Simulation summary

According to r2SCAN, the Nb-Os-Ir compound NbOsIr (I4₁/amd, No. 141) has a bulk modulus of 311 GPa.
According to r²SCAN+U, SrMnWO₆ (strontium manganese tungsten oxide) (P2₁/c, No. 14) has a calculated band gap of 1.6 eV.
At the HSE06 level, AgBiTeSe (Pnma, No. 62) shows a calculated least direct gap of 1.39 eV.
At the r2SCAN level, BaNiAlSi₂ (barium nickel aluminum silicide) (R3̄m, No. 166) shows a formation energy of -0.5 eV per atom.
According to r2SCAN, Fr₂RbScF₆ (francium rubidium scandium fluoride) (Fm3̄m, No. 225) has a density of 5.45 g/cm³ and an energy above competing phases of -33 meV/atom.
At the r²SCAN+rVV10 level, Cu₂CoSe₃ (copper cobalt selenide) (Cc, No. 9) shows a net magnetic moment of 0.0 μB per atom.
According to r²SCAN+rVV10, ZrNO₄ (P2₁, No. 4) has a formation energy of -2.0 eV per atom.
At the r2SCAN level, K9MnGa4O10(OH)4F4 (C222) shows a volume of 16 Å³ per atom.